Calculated properties

compound & theory & remark & activation barrier from the adsorbed reactant [eV] \\
\hline
Ti–ring bond cleavage in Ti(cyclo[CCHCHCHCH])Cl3* yielding TiCl3* and cyclo[CCHCHCHCH]* on an N/Ti-terminated TiN(100) slab & rev-vdW-DF2 & this method missed its lab check; close to its periodic image, so may depend on the cell's size & 1.99 \\